Simulation summary

HSE06 on r²SCAN geometries predicts that an In atom (bonded to 7 O; to 6 O without the defect; 3.57 Å from the defect) at interstitial H (charge -1; as a hydroxyl; nearest metals Ga at 2.4 Å, In at 2.8 Å, In at 3.0 Å, In at 3.1 Å and In at 3.1 Å) in amorphous In-Ga-Zn oxide (In:Ga:Zn = 10:1:1) (remark: such values missed their lab check, which had only other elements; a learned potential made the glass; metals trap two of the electrons, and in HSE06 such forms are almost never as stable as charge +1; includes a lasting rearrangement of the glass; the sign means little, as η is near 1) has a quadrupole coupling C_Q of ¹¹⁵In of 159 MHz.
r2SCAN meta-GGA gives an In atom (bonded to 5 O; 3.19 Å from the defect) at an O vacancy (charge 0; the missing O was bonded to 2 In and 1 Ga; nearest metals In at 1.6 Å, In at 1.8 Å, Ga at 2.8 Å, In at 3.2 Å and In at 3.9 Å) in amorphous phase of In-Ga-Zn-O with 4:1:1 cation stoichiometry (remark: such values missed their lab check, which had only other elements; a learned potential made the glass; includes a lasting rearrangement of the glass) a quadrupole coupling C_Q of ¹¹⁵In of 160 MHz and a field-gradient asymmetry η of 0.81.
LAK on r²SCAN geometries predicts that an In atom (bonded to 5 O at 2.06 to 2.18 Å) in amorphous In2O3 (defect-free, quenched sample 1) (remark: such values missed their lab check, which had only other elements; a learned potential made the glass) has a quadrupole coupling C_Q of ¹¹⁵In of 198 MHz.
HSE06 on r²SCAN geometries gives an In atom (bonded to 5 O and 1 H; to 6 O without the defect; 2.33 Å from the defect) at an O vacancy holding one H (charge -1; as H on metal; the missing O was bonded to 3 In and 1 Zn; nearest metals Zn at 1.6 Å, In at 1.9 Å, In at 2.4 Å, In at 2.4 Å and Ga at 3.5 Å) in InGaZnO4 with an amorphous structure (remark: such values missed their lab check, which had only other elements; a learned potential made the glass; metals trap two of the electrons, and in HSE06 such forms are almost never as stable as charge +1) a quadrupole coupling C_Q of ¹¹⁵In of -196 MHz.
HSE06 on r²SCAN geometries gives an In atom (bonded to 4 O at 2.03 to 2.15 Å) in amorphous In-Zn oxide (In:Zn = 1:2) (defect-free, quenched sample 2) (remark: such values missed their lab check, which had only other elements; a learned potential made the glass) a quadrupole coupling C_Q of ¹¹⁵In of 230 MHz.
r2SCAN meta-GGA gives an In atom (bonded to 5 O at 2.15 to 2.30 Å) in amorphous InGaO_x (In/Ga = 3/1) (defect-free, quenched sample 3) (remark: such values missed their lab check, which had only other elements; a learned potential made the glass) a quadrupole coupling C_Q of ¹¹⁵In of 245 MHz and a field-gradient asymmetry η of 0.62.
LAK on r²SCAN geometries predicts that an In atom (neighbours O at 2.06, 2.15, 2.18, 2.20 and 2.23 Å; nearest metal Zn at 2.95 Å; 3.83 Å from the defect) at interstitial H (charge +1; as a hydroxyl; nearest metals Zn at 2.3 Å, In at 2.6 Å, In at 2.7 Å, In at 2.8 Å and In at 2.9 Å) in amorphous phase of In-Ga-Zn-O with 5:1:3 cation stoichiometry (remark: such values missed their lab check, which had only other elements; a learned potential made the glass) has a quadrupole coupling C_Q of ¹¹⁵In of 308 MHz and a field-gradient asymmetry η of 0.68.
r2SCAN meta-GGA predicts that an In atom (bonded to 7 O at 2.08 to 2.60 Å) in amorphous phase of In-Ga-Zn-O with 1:2:1 cation stoichiometry (defect-free, quenched sample 2) (remark: such values missed their lab check, which had only other elements; a learned potential made the glass) has a quadrupole coupling C_Q of ¹¹⁵In of 175 MHz and a field-gradient asymmetry η of 0.56.